{"compound": "InGa3P2Sb2", "space_group": "C2", "method": "MACE-MPA-0 (machine-learned potential)", "θ_D^el [K]": 274.9}